First-principles data

1. gaseous Ni(CH3N(CH3)CHCH(CH3)O)(dmap), dmap: 1-dimethylamino-2-propoxide: ωB97M-V//ωB97X-V (remark: spin-contaminated) energy of the quartet relative to the doublet 34.9 kJ/mol
2. gaseous Ir(N(CH3)2)F5: PBE0-D3(BJ)//ωB97X-D3(BJ) (remark: spin-contaminated; strong spin-orbit coupling is left out) energy of the quartet relative to the doublet 22.5 kJ/mol
3. gaseous CoCp2: PBE0-D3(BJ) (remark: a ground state's spin is unsure) energy of the quartet relative to the doublet 14.5 kJ/mol
4. gaseous Ru(mmp)3, mmp: 1-methoxy-2-methyl-2-propoxo: r²SCAN-D4//PBE0-D3(BJ) energy of the quartet relative to the doublet 30.1 kJ/mol
5. gaseous Ni(CH3N(CH3)CH2CH(CH2)O)(dmap), dmap: 1-dimethylamino-2-propoxide: ωB97M-V//ωB97X-D3(BJ) energy of the quartet relative to the doublet 15.7 kJ/mol
6. gaseous Co(dmamp)2, dmamp: 1-dimethylamino-2-methyl-2-propoxo: ωB97M-V//PBE0-D3(BJ) energy of the quartet relative to the doublet 20.3 kJ/mol
7. gaseous Zr(NMe2): ωB97M(2)//PBE0-D3(BJ) (remark: a ground state's spin is unsure) energy of the quartet relative to the doublet 28.2 kJ/mol
8. gaseous Ta(OH)2: ωB97M(2)//PBE0-D3(BJ) (remark: a ground state's spin is unsure) energy of the quartet relative to the doublet 4.7 kJ/mol